G0W0@ωB97X-D3(BJ)//ωB97X-D3(BJ) predicts that gaseous BMe3(NCMe) (name: (acetonitrile)trimethylboron) has a binding energy of occupied level 1 (counted from the highest, with levels of like energy grouped) of 9.6 eV, a binding energy of occupied level 2 (counted from the highest, with levels of like energy grouped) of 11.7 eV, a binding energy of occupied level 3 (counted from the highest, with levels of like energy grouped) of 12.3 eV, a binding energy of occupied level 4 (counted from the highest, with levels of like energy grouped) of 13.2 eV, a binding energy of occupied level 5 (counted from the highest, with levels of like energy grouped) of 13.8 eV and a binding energy of occupied level 6 (counted from the highest, with levels of like energy grouped) of 14.2 eV.
G0W0@ωB97X-D3(BJ)//ωB97X-D3(BJ) predicts that gaseous CdI (name: cadmium monoiodide) (remark: not checked against measurements) has a binding energy of occupied level 1 (counted from the highest, with levels of like energy grouped) of 8.1 eV, a binding energy of occupied level 2 (counted from the highest, with levels of like energy grouped) of 9.4 eV, a binding energy of occupied level 3 (counted from the highest, with levels of like energy grouped) of 10.6 eV, a binding energy of occupied level 4 (counted from the highest, with levels of like energy grouped) of 11.4 eV, a binding energy of occupied level 5 (counted from the highest, with levels of like energy grouped) of 18.5 eV and a binding energy of occupied level 6 (counted from the highest, with levels of like energy grouped) of 18.7 eV.
G0W0@ωB97X-D3(BJ)//ωB97X-D3(BJ) predicts that gaseous RuH2(CO)2 (name: dicarbonyldihydridoruthenium) (remark: not checked against measurements) has a binding energy of occupied level 1 (counted from the highest, with levels of like energy grouped) of 8.6 eV, a binding energy of occupied level 2 (counted from the highest, with levels of like energy grouped) of 9.2 eV, a binding energy of occupied level 3 (counted from the highest, with levels of like energy grouped) of 11.6 eV, a binding energy of occupied level 4 (counted from the highest, with levels of like energy grouped) of 11.8 eV, a binding energy of occupied level 5 (counted from the highest, with levels of like energy grouped) of 14.2 eV and a binding energy of occupied level 6 (counted from the highest, with levels of like energy grouped) of 15.9 eV.
G0W0@ωB97X-D3(BJ)//ωB97X-D3(BJ) predicts that gaseous SiF (name: fluorosilylidyne radical) (remark: not checked against measurements) has a binding energy of occupied level 1 (counted from the highest, with levels of like energy grouped) of 7.5 eV, a binding energy of occupied level 2 (counted from the highest, with levels of like energy grouped) of 12.1 eV, a binding energy of occupied level 3 (counted from the highest, with levels of like energy grouped) of 13.2 eV, a binding energy of occupied level 4 (counted from the highest, with levels of like energy grouped) of 16.0 eV, a binding energy of occupied level 5 (counted from the highest, with levels of like energy grouped) of 16.3 eV and a binding energy of occupied level 6 (counted from the highest, with levels of like energy grouped) of 18.6 eV.
G0W0@ωB97X-D3(BJ)//ωB97X-D3(BJ) gives gaseous C2N2 (name: cyanogen) a binding energy of occupied level 1 (counted from the highest, with levels of like energy grouped) of 13.6 eV, a binding energy of occupied level 2 (counted from the highest, with levels of like energy grouped) of 14.9 eV, a binding energy of occupied level 3 (counted from the highest, with levels of like energy grouped) of 15.3 eV and a binding energy of occupied level 4 (counted from the highest, with levels of like energy grouped) of 15.9 eV.
G0W0@ωB97X-D3(BJ)//ωB97X-D3(BJ) predicts that gaseous W(C6H6)(CO)3 (name: (benzene)tricarbonyltungsten) (remark: not checked against measurements) has a binding energy of occupied level 1 (counted from the highest, with levels of like energy grouped) of 7.3 eV, a binding energy of occupied level 2 (counted from the highest, with levels of like energy grouped) of 11.2 eV, a binding energy of occupied level 3 (counted from the highest, with levels of like energy grouped) of 13.3 eV, a binding energy of occupied level 4 (counted from the highest, with levels of like energy grouped) of 13.8 eV, a binding energy of occupied level 5 (counted from the highest, with levels of like energy grouped) of 14.4 eV and a binding energy of occupied level 6 (counted from the highest, with levels of like energy grouped) of 14.7 eV.
G0W0@ωB97X-D3(BJ)//ωB97X-D3(BJ) gives gaseous Mo(PMe3)2 (name: bis(trimethylphosphine)molybdenum) (remark: not checked against measurements) a binding energy of occupied level 1 (counted from the highest, with levels of like energy grouped) of 3.6 eV, a binding energy of occupied level 2 (counted from the highest, with levels of like energy grouped) of 5.3 eV, a binding energy of occupied level 3 (counted from the highest, with levels of like energy grouped) of 5.7 eV, a binding energy of occupied level 4 (counted from the highest, with levels of like energy grouped) of 6.1 eV, a binding energy of occupied level 5 (counted from the highest, with levels of like energy grouped) of 8.7 eV and a binding energy of occupied level 6 (counted from the highest, with levels of like energy grouped) of 8.9 eV.
G0W0@ωB97X-D3(BJ)//ωB97X-D3(BJ) predicts that gaseous SBr2 (name: sulfur dibromide) has a binding energy of occupied level 1 (counted from the highest, with levels of like energy grouped) of 9.3 eV, a binding energy of occupied level 2 (counted from the highest, with levels of like energy grouped) of 11.1 eV, a binding energy of occupied level 3 (counted from the highest, with levels of like energy grouped) of 11.5 eV, a binding energy of occupied level 4 (counted from the highest, with levels of like energy grouped) of 13.2 eV, a binding energy of occupied level 5 (counted from the highest, with levels of like energy grouped) of 13.8 eV and a binding energy of occupied level 6 (counted from the highest, with levels of like energy grouped) of 14.8 eV.
G0W0@ωB97X-D3(BJ)//ωB97X-D3(BJ) predicts that gaseous Ru(CO)4(N2) (name: tetracarbonyl(dinitrogen)ruthenium) (remark: not checked against measurements) has a binding energy of occupied level 1 (counted from the highest, with levels of like energy grouped) of 8.3 eV, a binding energy of occupied level 2 (counted from the highest, with levels of like energy grouped) of 10.1 eV, a binding energy of occupied level 3 (counted from the highest, with levels of like energy grouped) of 15.1 eV, a binding energy of occupied level 4 (counted from the highest, with levels of like energy grouped) of 15.8 eV, a binding energy of occupied level 5 (counted from the highest, with levels of like energy grouped) of 16.3 eV and a binding energy of occupied level 6 (counted from the highest, with levels of like energy grouped) of 16.9 eV.
G0W0@ωB97X-D3(BJ)//ωB97X-D3(BJ) gives gaseous Ru(CO)(PMe3) (name: carbonyl(trimethylphosphine)ruthenium) (remark: not checked against measurements; a ground state's spin is unsure) a binding energy of occupied level 1 (counted from the highest, with levels of like energy grouped) of 5.8 eV, a binding energy of occupied level 2 (counted from the highest, with levels of like energy grouped) of 6.7 eV, a binding energy of occupied level 3 (counted from the highest, with levels of like energy grouped) of 7.3 eV, a binding energy of occupied level 4 (counted from the highest, with levels of like energy grouped) of 8.1 eV, a binding energy of occupied level 5 (counted from the highest, with levels of like energy grouped) of 10.4 eV and a binding energy of occupied level 6 (counted from the highest, with levels of like energy grouped) of 12.0 eV.
G0W0@ωB97X-D3(BJ)//ωB97X-D3(BJ) predicts that gaseous HfCl2(OtBu) (name: (tert-butoxo)dichlorohafnium) (remark: not checked against measurements) has a binding energy of occupied level 1 (counted from the highest, with levels of like energy grouped) of 7.2 eV, a binding energy of occupied level 2 (counted from the highest, with levels of like energy grouped) of 11.1 eV, a binding energy of occupied level 3 (counted from the highest, with levels of like energy grouped) of 11.8 eV, a binding energy of occupied level 4 (counted from the highest, with levels of like energy grouped) of 11.9 eV, a binding energy of occupied level 5 (counted from the highest, with levels of like energy grouped) of 12.6 eV and a binding energy of occupied level 6 (counted from the highest, with levels of like energy grouped) of 13.1 eV.
G0W0@ωB97X-D3(BJ)//ωB97X-D3(BJ) gives gaseous MoMeF3 (name: trifluoro(methyl)molybdenum) (remark: not checked against measurements) a binding energy of occupied level 1 (counted from the highest, with levels of like energy grouped) of 9.3 eV, a binding energy of occupied level 2 (counted from the highest, with levels of like energy grouped) of 11.4 eV, a binding energy of occupied level 3 (counted from the highest, with levels of like energy grouped) of 11.7 eV, a binding energy of occupied level 4 (counted from the highest, with levels of like energy grouped) of 14.5 eV, a binding energy of occupied level 5 (counted from the highest, with levels of like energy grouped) of 15.0 eV and a binding energy of occupied level 6 (counted from the highest, with levels of like energy grouped) of 15.2 eV.